Simulation summary

crystal	space group	case	method	remark	work function Φ [eV]
CaCo2B2N	I4/mmm	(100) surface plane, 3.4 Å slab	DFT (LDA)	doubtful	4.28
CoAu2Zn5	I4/mmm	(100) surface plane, 3.9 Å slab	r2SCAN+rVV10	-	4.52
Hf2TiSe2Te4	-	bismuth at the tellurium position (Bi_Te) (next to 3 Hf) in a sheet, site fraction 1/12	r2SCAN+D3(BJ)-ATM	-	5.08
Mg3Pd3Ga2	Cmcm	(110) surface plane, 7.7 Å slab	HSE12s	-	3.87
AuIn4Sb	R-3m	(11-20) surface, 9.2 Å film	OFR2	-	4.05
Pd2AuCuSn4	P-3m1	(10-10) surface, 10.7 Å film	HSEsol	-	4.36
CaAuIn	Pnma	(100) surface plane, 10.9 Å slab	HSE12	-	2.76
Y3PtAl3Ge2	P-62m	(10-10) surface, 6.0 Å film	DFT-r2SCAN	-	3.19
PuRu	Pm-3m	(110) surface plane, 7.0 Å slab	PBEsol+SOC	doubtful	3.34
Ga2S3	-	zinc at the gallium position (Zn_Ga) (6-fold site) in a sheet, site fraction 1/16	r2SCAN+rVV10	doubtful	6.93
HfTi2Te6	P-31m	freestanding sheet, 4-layer stack	DFT (LDA)	-	5.15
Sc4SbTe3	I4/mmm	(100) surface plane, 5.8 Å slab	HISS	-	3.54